DFT results

| compound | case | method | remark | volume per cation site (TS) [Å^3] | calculated E_gap (at the transition state) [eV] |
|---|---|---|---|---|---|
| polar orthorhombic ZrO2 (space group Pca2_1) with 6.25% of the cations replaced by Y and 3.12% by Mo | σ = 0, one Zr29Y2MoO64 SQS supercell, coherent polarization reversal with polar/spacer layer exchange | r2SCAN+rVV10 | - | 34.29 | 2.42 |
| polar o-HfO2 with 6.25% of the cations replaced by Gd and 1.56% of the O sites left vacant as compensation | (111) film, -1% biaxial strain, one Hf30Gd2O63 SQS, lowest-barrier unconstrained switching path found, 32 f.u. | r2SCAN+rVV10 | 4f levels left out | 33.79 | 4.12 |